At the r2SCAN, from the Fermi surface level, AuZnGa (F-43m, #216) shows an average unscreened plasma frequency of 8.75 eV.

At the r2SCAN, from the Fermi surface level, Co₃Ge₂Si (P1, #1) shows an average unscreened plasma frequency of 0.92 eV.

According to r2SCAN+rVV10, from the Fermi surface, HfSn2 (P6/mmm) has an average unscreened plasma frequency of 6.54 eV.

At the r2SCAN+rVV10, from the Fermi surface level, Ta₂Se₃ (P2₁/m, #11) shows an average unscreened plasma frequency of 2.12 eV.